{"compound": "Cs2TlRhCl6", "space_group": "Fm-3m", "method": "DFT-PBEsol", "volume [Å³/atom]": 29}
{"compound": "VOF3", "space_group": "Aem2", "method": "r²SCAN+D3(BJ)", "computed smallest direct gap [eV]": 3.388}
{"compound": "LiCuBi2O2S2", "space_group": "P-4m2", "method": "rev-vdW-DF2", "computed smallest direct gap [eV]": 0.822}
{"compound": "Ag-Sn compound AgSn", "space_group": "R-3m", "method": "DFT-r2SCAN", "energy of formation [eV/atom]": 0.1}
{"compound": "Sr-Ag-Sn compound SrAgSn", "space_group": "P-6m2", "method": "DFT (LDA)", "volume [Å³/atom]": 25}
{"compound": "La2AsSe", "space_group": "Fmmm", "method": "DFT (LDA)", "density of states within about 0.4 eV of the Fermi level [states/eV per atom]": 0.450}
{"compound": "HfSi2C3", "space_group": "P3m1", "method": "rev-vdW-DF2", "energy of formation [eV/atom]": 0.5}
{"compound": "CAuClSe", "space_group": "Cmcm", "system": "-1% biaxial strain parallel to (010)", "method": "r²SCAN+rVV10", "hole mass (harmonic mean over directions) [m_e]": 1.197}